Computed values

Cu₂TiP₂ (space group P3̄m1) / HSE06 hybrid DFT (remark: doubtful: it includes the strain energy of another functional's geometry) / ΔEf -0.58 eV per atom
TaPt₂Se₅Te (space group Cm) / r²SCAN+D3(BJ)-ATM / ΔEf -0.50 eV per atom